Calculated properties

## substitutional nitrogen (N_O) with additional hydrogen near the a-Al2O3/a-In3GaZn2O8 heterointerface, 0.1 Å from interface 1 on the amorphous In3GaZn2O8 side
HSE06 results
remark: one site in one model
net spin moment (charge state +1): 1 μB
largest Hirshfeld spin of one atom, on N (charge state +1): 0.76 μB

## H-terminated Ge(100)-(2×1) with one H per dimer atom, reaction Ge-H* + SiH2(NEt2)2 → Ge-NEt2* + SiH3(NEt2) (ligand's swap with surface hydrogen), A = 1.28 nm² per surface cell
HSE06-D3(BJ)//r²SCAN+rVV10 results
remark: not checked against measurements
adsorption energy before reaction (negative if bound): -0.82 eV
reaction energy (from the separated reactants to the separated products): 0.46 eV
reaction energy (from the separated reactants to the adsorbed products, before desorption): -0.18 eV
desorption energy of the gaseous product: 0.63 eV

## gaseous Co(CO)3(NO), name: tricarbonyl(nitrosyl)cobalt
CCSD(T)//ωB97X-D3(BJ) results
remark: not checked against measurements
adiabatic electron affinity: 1.12 eV
anion vertical detachment energy: 1.90 eV

## amorphous In-Ga-Zn-O (In:Ga:Zn = 5:1:3), Zn atom (bonded to 4 O; 3.48 Å from the defect) at interstitial H (charge -1; as a hydroxyl; nearest metals In at 2.5 Å, In at 2.5 Å, Zn at 2.5 Å, In at 2.6 Å and In at 2.7 Å)
r²SCAN results
remark: such values missed their lab check; a learned potential made the glass; it may ionize in a larger cell; metals trap two of the electrons, and in HSE06 such forms are almost never as stable as charge +1; includes a lasting rearrangement of the glass; the sign means little, as η is near 1
quadrupole coupling C_Q of ⁶⁷Zn: -20.2 MHz
field-gradient asymmetry η: 0.97

## adsorbate-free Mo(110), band of the twist of CH2 bonded to two Mo and O (one mode per cell) at the reacting site after the step OMe* → H2C=O* + H* (earlier: OMe is adsorbed alone), in-plane cell area of 1.1 nm²
r²SCAN+rVV10 results
remark: such values missed their lab check in r2SCAN+rVV10; the product may have lower forms
harmonic wavenumber: 1104 cm-1
harmonic wavenumber with D in place of H: 831 cm-1

## CH3OH adsorbed on the (131) surface of C54-phase TiSi2 with mixed Si/Ti termination (lattice parameters a < b < c)
detailed balance with unit sticking on RPBE//rev-vdW-DF2 results
remark: the same calculation in rev-vdW-DF2 missed its lab check on binding energies
log10 of the desorption rate constant in s⁻¹ (200 °C): 8.6
log10 of the desorption rate constant in s⁻¹ (300 °C): 9.8
log10 of the desorption rate constant in s⁻¹ (400 °C): 10.6

## the reaction Si3H8* → SiH3SiHSiH3* + H* on Si-terminated TaSi2(10-12) precovered with 15.7 F per nm², 1.53 nm² cell
RPBE//rev-vdW-DF2 results
remark: the layer has a lower arrangement that the search missed; the surface itself rearranges; counts from the reactant's rearranged layer; the top may be too high, as its layer is in a higher form than the reactant's; the search may have missed a lower arrangement of the layer; may include a further rebuilding of the surface; it binds differently on the clean surface
energy of the transition state less that on the clean surface, both relative to the gas: 2.48 eV

## Mo_Al substitutional defect near the interface of amorphous Al2O3 on 1L MoS2, 2.0 Å into the amorphous Al2O3 from interface 1, at a site bonded to 4 O, Fermi level at the VBM of monolayer MoS2, against bcc Mo and fcc Al
HSE06+D3(BJ) results
remark: one site in one model; not converged with the cell's size; a hybrid's energy for a metal is a doubtful reference; not checked against measurements
formation energy (charge +1): 2.30 eV

## AlN, carbon–hafnium defect pair (C_N–Hf_Al), charge +1, spin 1/2, about C3v symmetry, nucleus: N with 4 Al at 1.89 to 1.90 Å, 2.94 Å from the atom with the most spin, mean of 3 alike
DD-PBE0 on HSE06 geometries results
isotropic ¹⁴N hyperfine coupling a: 5.03 MHz
axial ¹⁴N hyperfine coupling b (A∥ = a + 2b): 3.03 MHz
quadrupole coupling eQVzz/h of ¹⁴N: 0.20 MHz
net spin on the atom (in its Voronoi cell): 0.054 electrons

## Re_4/RuAl(110) (clean surface), best structure from the search, no reaction with the substrate
PBEsol results
remark: the same calculation in r2SCAN+rVV10 missed its lab check
binding energy per atom against isolated adatoms (positive if bound): 0.72 eV
energy to detach one atom as an isolated adatom: 1.72 eV
energy per atom relative to the bulk metal: 1.55 eV
binding energy per atom against free atoms (positive if bound): 7.24 eV
energy to split into adsorbed clusters of 2 and 2 atoms: 1.48 eV

## Fe diffusion in bulk Cu
r²SCAN results
remark: this method missed its lab check
activation energy including any defect formation: 1.94 eV

## h-BN [P63/mmc], carbon–oxygen defect pair (C_N–O_N), at the measured lattice, charge +1, spin 1/2, about Cs symmetry, nucleus: N with 3 B at 1.42 to 1.46 Å, 2.52 Å from the atom with the most spin
r²SCAN on HSE06 geometries results
quadrupole coupling eQVzz/h of ¹⁴N: -0.62 MHz
net spin on the atom (in its Voronoi cell): 0.031 electrons

## cubic RuTi [Pm-3m], V_Ru–F complex, F coordinated by 1 Ru and 4 Ti, vacancy formation energy included, F from HF releasing H2, removed Ru referenced to elemental Ru
PBEsol on rescaled r²SCAN geometries results
remark: not checked against measurements
solution energy (without zero-point energy): 2.88 eV
solution energy (with zero-point energy from r2SCAN): 2.82 eV

## N-doped Pca2₁ Hf0.5Zr0.5O2 with N substituting on 3.12% of the anion sublattice and compensating O vacancies on 1.56% of O sites, (111)-oriented film at -2% epitaxial strain, biaxial, one Hf16Zr16O61N2 special quasirandom structure, uniform switching through the Pbcm phase, oxygen ions passing through the cation planes
r²SCAN results
remark: the same calculation in r2SCAN+rVV10 missed its lab check; real films switch at far lower fields
intrinsic coercive field from the path's steepest slope (forward): 18.3 MV/cm
intrinsic coercive field from the path's steepest slope (backward): 17.6 MV/cm

## missing O atom with H added, near the boundary of amorphous Al2O3 on amorphous SiO2, 2.1 Å from interface 1 on the amorphous Al2O3 side
TASK results
remark: one site in one model; a metastable level in HSE06; the passivant doesn't stay bonded at the defect; an unsure charge correction; its depth differs with its charge; the same calculation in HSE06 missed its lab check
transition level above valence band of amorphous Al2O3 (+3/+2): 3.30 eV

## an α-In2Se3-type monolayer of AlGaSe2Te (Se-Al-Te-Ga-Se from the bottom), the polar form is the one with its fourfold metal below, in the reversed form with its fourfold metal above, on the polar form's lattice
PBEsol results
remark: not checked against measurements; the polar form is unstable
electrostatic potential step (vacuum above minus below): 1.296 V

## GaAs, carbon–vacancy defect pair (C_As–Va_As), M_tot = 0 μ_B at q = +2, M_tot = 1 μ_B at q = +1
r²SCAN results
remark: one charge is never the lowest (negative U); this method missed its lab check
transition level above valence band (+2/+1): 0.19 eV
transition level below conduction band (+2/+1): 0.77 eV

## a Ga vacancy near the interface of HfO2 on GaN(0001), 4.2 Å into the GaN from interface 2, the N face, (000-1), of GaN against HfO2, at a site bonded to 4 N
HISS results
remark: one site in one model; the defect moves or rebonds away from this site; includes a wider rearrangement of the stack; not converged with the cell's size; the same calculation in HSE06 missed its lab check
transition level above valence band of GaN (+4/+3): 0.99 eV

## gas-phase dissociative ionization e⁻ + Rh(NMe2)2 → Rh(NMe2) + NMe2⁺ (rearranged) + 2 e⁻
B2GP-PLYP-D3(BJ)//ωB97X-D3(BJ) results
remark: not checked against measurements
thermochemical threshold energy at 0 K: 8.62 eV

## monoclinic HfO2, lutetium–yttrium defect pair (Lu_Hf–Y_Hf), charge -1, spin 1/2, about C1 symmetry, nucleus: Hf with 7 O at 2.04 to 2.26 Å, 3.91 Å from the atom with the most spin
HSE06 results
remark: this charge is never the stable one; the isotropic part lacks core polarization
isotropic ¹⁷⁷Hf hyperfine coupling a: -2.65 MHz
axial ¹⁷⁷Hf hyperfine coupling b (A∥ = a + 2b): -0.05 MHz

## ferroelectric Pca2_1 Hf0.5Zr0.5O2(001) film sandwiched between Ti-terminated TiN(111) electrodes under short-circuit conditions, N = 8 cation planes, ordered alloy, strained rock-salt TiN fitted to the film, atomically sharp single-domain model, polarization referenced to cubic fluorite, W replacing the electrode metal in the plane touching the top interface, polarization directed toward the top interface
r²SCAN+rVV10 results
remark: not checked against measurements
out-of-plane polarization in the film's middle as a share of the bulk's: 109 %

## hydroxylated monoclinic ZrO2(-111), with 4.5 bridging OH per nm², surface Zr atom (bonded to 7 O and H; 1.2 Å below the adsorbate-free surface's top heavy atom) beside intact adsorbed SiH2(NHtBu)2, coverage 0.75 per nm²
HSE06 ΔSCF on r²SCAN+rVV10 geometries results
remark: its lab check passed, but had no case like this; a bond of the surface opens; less sure for a transition metal in a compound
core-level Zr 3d5/2 binding-energy shift (relative to the substrate's own line): 0.35 eV

## the reaction HCOOH* → COOH* + H* on Ru(0001) precovered with 2.9 tmm per nm², 1.02 nm² cell, tmm: trimethylenemethane
optB88-vdW//rev-vdW-DF2 results
remark: the same calculation in rev-vdW-DF2 missed its lab check on clean surfaces' barriers; the barrier may be far too high, as the top wasn't joined to the reactant; no saddle, as the path falls straight to the products
energy of the proposed path's top above the adsorbed reactant: 0.60 eV
energy of the proposed path's top above the separately adsorbed products: 1.01 eV

## gas-phase reaction Ru(cyclo[CHCHCHCHN])(EtCp) + Si(NH2)4 → Ru(cyclo[CHCHCHCHN])(NHSi(NH2)3) + EtCpH, second reactant: a molecular model of an amino group; surface modeled: silicon nitride; EtCpH: 1-ethylcyclopentadiene
transition-state theory with Eckart tunneling on ωB97M-V//ωB97X-D3(BJ) results
remark: not checked against measurements; another of the model's groups binds in the highest saddle, which may lie too low
log10 of the rate constant in cm³ molecule⁻¹ s⁻¹ (100 °C, high-pressure limit): -43.1
log10 of the rate constant in cm³ molecule⁻¹ s⁻¹ (200 °C, high-pressure limit): -37.4
log10 of the rate constant in cm³ molecule⁻¹ s⁻¹ (300 °C, high-pressure limit): -33.7
log10 of the rate constant in cm³ molecule⁻¹ s⁻¹ (400 °C, high-pressure limit): -31.0